Computed values

Calculations on the I-42d AgAlSe2(110)/I-42d CdGeAs2(110) interface with r²SCAN+rVV10 yield a work of separation of 1.16 J/m², a shortest distance across of 2.42 Å and an interface dipole of 0.22 eV.